Calculations on the gas-phase protolysis Ir(cod)Cp + HCl → Ir(cod)Cl + CpH (cod: 1,5-cyclooctadiene) with PBE0-D3(BJ)//ωB97X-D3(BJ) (remark: the same calculation in ωB97M-V missed its lab check on transition metals' reaction enthalpies) yield a heat of reaction ΔH at 298 K of 100.7 kJ/mol. With HSE, we obtain for Mg on Si's site next to P on C's site in 4H-SiC (space group P63mc) (4H polytype, charge +1, spin 1, on the quasi-cubic site of C and the quasi-cubic site of Si, about Cs symmetry, nucleus: Si with 4 C at 1.86 to 1.92 Å, 1.89 Å from the atom with the most spin, mean of 2 alike) (remark: the isotropic part lacks core polarization) an isotropic ²⁹Si hyperfine parameter A_iso of 12.6 MHz and an anisotropic ²⁹Si hyperfine constant b (A∥ = a + 2b) of -0.98 MHz.